Simulation summary

* GeSi2 (11-20) surface (space group P3m1, No. 156), d_slab = 7.8 Å, hydrogen termination: HSE06@PBE theoretical smallest direct gap 1.852 eV